Simulation summary

optB86b-vdW predicts that an antiparallel bilayer of MoGe2N4 in AbBcBbA AcCbCcA stacking (registry given bottom first, anions in caps) (remark: not checked against measurements) has a total energy minus that of the AbBcBbA BaAcAaB stacking of 86.32 meV per unit cell and an interlayer distance between facing atomic planes of 3.408 angstrom.